## amorphous Si₂N₂O functionalized with NH₂ at 1.7/nm², OH at 3.4/nm² and NH at 3.4/nm², (1-ethyl-1,4-cyclohexadiene)(ethylbenzene)ruthenium adsorbed, surface cell area 1.18 nm²
optB88-vdW//r2SCAN+rVV10 results
remark: not checked against measurements; one patch of a glass that a learned potential made; the slab has a lower form
molecular E_ads, negative for exothermic adsorption: -1.17 eV

## clean W(110) surface, tetrakis(dimethylamido)hafnium adsorbed on a full inhibitor layer of pentanenitrile (bound by BuCN → C5H8N* + ½ H2; 2.7 per nm²), surface cell area 1.48 nm²
rev-vdW-DF2//r2SCAN+rVV10 results
remark: not checked against measurements
molecular E_ads, negative for exothermic adsorption: -0.77 eV

## (101) surface of α-cristobalite SiO₂ at a coverage of 4.9 NH₂ nm⁻², MoOCl4 adsorbed, surface cell area 1.63 nm²
rev-vdW-DF2//r2SCAN+rVV10 results
remark: not checked against measurements; the slab has a lower form; the surface is metastable, as it has a lower form
molecular E_ads, negative for exothermic adsorption: -1.08 eV

## AlN(0001) with every outermost Al atom capped by NH₂ or NH₃ in a 3:1 ratio, after MoO₂Br₂ reacts at N-H* to give N-MoO₂Br* and HBr, H2 adsorbed, surface cell area 1.00 nm²
ωB97M-V//r2SCAN+rVV10 results
remark: not checked against measurements; the polar slab has an unscreened field; the precursor's own reaction is doubtful
molecular E_ads, negative for exothermic adsorption: -0.09 eV

## TiN(111) surface with a full O monolayer at bulk-continuation N sites, one in three O present as O-H, dicarbonyl(cyclopentadienyl)cobalt adsorbed, surface cell area 0.93 nm²
rev-vdW-DF2//r2SCAN+rVV10 results
remark: not checked against measurements
molecular E_ads, negative for exothermic adsorption: -0.84 eV

## clean Mo(110) surface, MoO2Cl2 adsorbed on a full inhibitor layer of benzoic acid (bound by PhCOOH → C7H5O2* + ½ H2; 2.0 per nm²), less one molecule per cell,, surface cell area 1.54 nm²
r2SCAN+rVV10 results
remark: not checked against measurements
molecular E_ads, negative for exothermic adsorption: -5.67 eV

## amorphous HfO₂ surface with an OH density of 6.7 nm⁻², HfCl4 adsorbed on a full inhibitor layer of butyl(dimethylamino)dimethylsilane (bound by SiMe2(nBu)(NMe2) + H* → SiC6H15* + C2H7N; 2.5 per nm²), surface cell area 1.19 nm²
HSE06-D3(BJ)//r2SCAN+rVV10 results
remark: not checked against measurements; one patch of a glass that a learned potential made
molecular E_ads, negative for exothermic adsorption: -0.63 eV

## amorphous Al₂O₃ surface with an OH density of 7.2 nm⁻², H2 adsorbed on a full inhibitor layer of 2,2,6,6-tetramethyl-3,5-heptanedione (enol) (bound by Hthd + OH* → C11H19O2* + H2O; 1.8 per nm²), surface cell area 1.11 nm²
optB88-vdW//r2SCAN+rVV10 results
remark: r2SCAN+rVV10 missed its lab check on layers' densities and losses; one patch of a glass that a learned potential made; the slab has a lower form
molecular E_ads, negative for exothermic adsorption: -0.15 eV

## Ge(100)-(2×1), with one H on each dimer atom, RuO4 adsorbed, 1.28 nm² cell
optB88-vdW//r2SCAN+rVV10 results
remark: not checked against measurements; an electron probably moves on adsorption
molecular E_ads, negative for exothermic adsorption: -0.65 eV

## O-precovered Ru(0001) (θ = 0.25 ML, hcp hollows, 2×2 structure), bis(ethylcyclopentadienyl)ruthenium adsorbed on a full inhibitor layer of (dimethylamino)trimethylsilane (bound by SiMe3(NMe2) → SiC3H9* + C2H6N*; 1.1 per nm²), surface cell area 1.76 nm²
rev-vdW-DF2//r2SCAN+rVV10 results
remark: not checked against measurements
molecular E_ads, negative for exothermic adsorption: -0.83 eV

## half-monolayer Cl adsorbed in the fourfold hollows of Cu(100) (c(2×2) overlayer), RuO4 adsorbed, surface cell area 1.01 nm²
optB88-vdW//r2SCAN+rVV10 results
remark: not checked against measurements
molecular E_ads, negative for exothermic adsorption: -0.37 eV

## ZnO(0001) (wurtzite, hydroxylated, bridging OH 5.6/nm²), MoO2Cl2 adsorbed on a full inhibitor layer of aniline (bound by aniline + OH* → C6H6N* + H2O; 4.9 per nm²), less one molecule per cell,, surface cell area 1.44 nm²
r2SCAN+rVV10 results
remark: not checked against measurements; includes a rearrangement of the surface; the polar slab has an unscreened field
molecular E_ads, negative for exothermic adsorption: -0.65 eV

## Si(100)-(2×1), with one Cl on each dimer atom, bis(cyclopentadienyl)ruthenium adsorbed, 1.18 nm² cell
rev-vdW-DF2//r2SCAN+rVV10 results
remark: not checked against measurements
molecular E_ads, negative for exothermic adsorption: -0.50 eV

## a-Si₃N₄ slab terminated by NH₂ (4.3 nm⁻²) and NH (4.3 nm⁻²), tetrakis(dimethylamido)hafnium adsorbed on a full inhibitor layer of octylphosphonic acid (bound by OctPO3H2 + NH2* → PC8H18O3* + NH3; 4.3 per nm²), less one molecule per cell,, surface cell area 1.16 nm²
ωB97M-V//r2SCAN+rVV10 results
remark: not checked against measurements; one patch of a glass that a learned potential made; the reference layer relaxed to a lower form; the slab has a lower form
molecular E_ads, negative for exothermic adsorption: -0.76 eV

## clean Pt(111) surface, MoO2Cl2 adsorbed on a full inhibitor layer of butylphosphonic acid (bound by BuPO3H2 → PC4H10O3* + ½ H2; 4.8 per nm²), surface cell area 1.67 nm²
rev-vdW-DF2//r2SCAN+rVV10 results
remark: not checked against measurements
molecular E_ads, negative for exothermic adsorption: -0.56 eV

## clean Rh(111) surface, MoCl5 adsorbed on a full inhibitor layer of aniline (bound by aniline → C6H6N* + ½ H2; 3.0 per nm²), less one molecule per cell,, surface cell area 0.99 nm²
optB88-vdW//r2SCAN+rVV10 results
remark: not checked against measurements; its electronic state is in doubt; r2SCAN+rVV10's magnetism here may be an artefact
molecular E_ads, negative for exothermic adsorption: -2.66 eV

## hydroxylated monoclinic ZrO₂ (1̄11) surface, 4.5 bridging OH/nm², with the reaction product of O-H* + MoO₂Br₂ → O-MoO₂Br* + HBr, H2 adsorbed, surface cell area 1.33 nm²
rev-vdW-DF2//r2SCAN+rVV10 results
remark: not checked against measurements
molecular E_ads, negative for exothermic adsorption: -0.15 eV

## bare W-terminated (0001) surface of WC, tricarbonyl(2,3-dimethylbutadiene)ruthenium adsorbed, surface cell area 0.88 nm²
optB88-vdW//r2SCAN+rVV10 results
remark: not checked against measurements
molecular E_ads, negative for exothermic adsorption: -4.99 eV

## amorphous WO3 with 4.1 OH per nm² (a model of tungsten's native oxide), carrying the product of O-H* + Ru(EtCp)(dmpd) → O-Ru(EtCp)* + Hdmpd, H2 adsorbed, surface cell area 1.46 nm²
optB88-vdW//r2SCAN+rVV10 results
remark: not checked against measurements; one patch of a glass that a learned potential made; the precursor's own reaction is doubtful
molecular E_ads, negative for exothermic adsorption: -0.35 eV

## bare TiC(100), bis(cyclopentadienyl)ruthenium adsorbed, 1.21 nm² cell
rev-vdW-DF2//r2SCAN+rVV10 results
remark: not checked against measurements
molecular E_ads, negative for exothermic adsorption: -0.58 eV

## clean C54-TiSi₂(001) surface, methoxo(methyl)bis(methylcyclopentadienyl)hafnium adsorbed, surface cell area 1.57 nm²
r2SCAN+rVV10 results
remark: not checked against measurements; a lower, reacted state exists; the slab has a lower form
molecular E_ads, negative for exothermic adsorption: -1.81 eV

## 4H-SiC(0001) slab with every top-layer silicon atom terminated by one hydrogen atom, tricarbonyl(trimethylenemethane)ruthenium adsorbed, surface cell area 0.98 nm²
rev-vdW-DF2//r2SCAN+rVV10 results
remark: not checked against measurements; on the hexagonally stacked one of this polytype's two terraces
molecular E_ads, negative for exothermic adsorption: -0.31 eV